First-principles data

Q: What does HSE06-D3(BJ)//r2SCAN+rVV10 give for the reaction O-H* + Ru(acac)2(CO)2 → O-Ru(acac)(CO)2* + Hacac (Ru(acac)2(CO)2 = bis(acetylacetonato)dicarbonylruthenium) at a full inhibitor layer of bis(dimethylamino)dimethylsilane (bound by SiMe2(NMe2)2 + H* → SiC4H12N* + C2H7N; 2.1 per nm²), less one molecule per cell, on amorphous SiO2 with 4.1 OH/nm² (1.45 nm² surface unit cell) (remark: not checked against measurements; one patch of a glass that a learned potential made; the reference layer relaxed to a lower form; the slab has a lower form)?
A: The ΔE‡ relative to the separated reactants is 0.58 eV, the activation barrier from the adsorbed state is 1.76 eV, the transition-state destabilization by the inhibitor (positive if raised), inhibited minus uninhibited surface at their respective best sites is 0.98 eV, the final-state energy with products adsorbed, relative to reactants at infinite separation is 0.02 eV and the reaction energy from the separated reactants to the separated products is 0.84 eV.